{"compound": "RbCs₃Br₂I₂", "space_group": "R3̄m, #166", "system": "substitutional S impurity at the I site, substituted fraction x = 1/8", "method": "PBEsol", "remark": "doubtful", "largest single-site spin moment (m_max) [μB]": 0.824}
{"compound": "LaSO", "space_group": "Cmce, #64", "system": "substitutional N impurity at the S site, with 8.33% nitrogen", "method": "AM05", "largest single-site spin moment (m_max) [μB]": 0.419}
{"compound": "dwornikite (H₂NiSO₅)", "method": "PBE", "largest single-site spin moment (m_max) [μB]": 1.637}
{"compound": "nickel boride Ni₂₃B₆", "space_group": "Fm3̄m, #225", "system": "neutral Ni vacancy defect (next to 4 Ni), calculated in a cell of 29 atoms", "method": "r2SCAN", "largest single-site spin moment (m_max) [μB]": 0.821}